* cubic Y2O3 (space group Ia-3), Zr on Y's site next to interstitial H, charge -1, spin 1/2, on the Y site with 6 O at a mean 2.28 Å, about C1 symmetry: r²SCAN on HSE06 geometries total net spin on hydrogen atoms 0.00 electrons, total net spin on oxygen atoms 0.37 electrons, total net spin on yttrium atoms 0.22 electrons, total net spin on zirconium atoms 0.41 electrons